Calculated properties

compound  symmetry  system  functional  oxygen-17 hyperfine interaction tensor eigenvalue closest to zero [MHz]  intermediate-magnitude principal value of the ¹⁷O hyperfine tensor [MHz]  principal component of A(¹⁷O) with the largest absolute value [MHz]  core-polarisation term of the isotropic ¹⁷O HFCC [MHz]
α-Al2O3  R-3c  Ni-for-Al substitution, charge 0, spin 1/2, about C1 symmetry, nucleus: O with 3 Al at 1.84 to 1.96 Å and 1 Ni at 2.01 Å, 2.01 Å from the atom with the most spin  HSE06 hybrid DFT  -31.2  -31.3  -69.4  9.40
monoclinic HfO2  P21/c  Os on Hf's site, charge +3, spin 1/2, about C1 symmetry, nucleus: O with 1 Os at 1.95 Å and 3 Hf at 2.23 to 2.37 Å, 1.95 Å from the atom with the most spin  HSE06 hybrid DFT  3.62  9.08  -23.4  5.38